K3SiTe3 [C2/m, No. 12]
functional: r2SCAN+rVV10
single-crystal elastic constant C44: 13.8 GPa
single-crystal elastic constant C55: 13.8 GPa
single-crystal elastic constant C66: 6.4 GPa
single-crystal elastic constant C15: 4.2 GPa
single-crystal elastic constant C25: -0.3 GPa
single-crystal elastic constant C35: 2.6 GPa

Pd6B [C2/c, No. 15]
functional: r2SCAN
single-crystal elastic constant C11: 236 GPa
single-crystal elastic constant C12: 149 GPa
single-crystal elastic constant C13: 139 GPa
single-crystal elastic constant C22: 236 GPa
single-crystal elastic constant C23: 135 GPa
single-crystal elastic constant C33: 240 GPa

LuNiSi2 [Cmcm]
functional: r2SCAN
single-crystal elastic constant C44: 89.3 GPa
single-crystal elastic constant C55: 77.7 GPa
single-crystal elastic constant C66: 75.0 GPa

Ag5Al6 [Cm]
functional: r2SCAN
single-crystal elastic constant C44: 33.5 GPa
single-crystal elastic constant C55: 39.5 GPa
single-crystal elastic constant C66: 32.0 GPa
single-crystal elastic constant C15: -7.5 GPa
single-crystal elastic constant C25: -1.1 GPa
single-crystal elastic constant C35: -4.9 GPa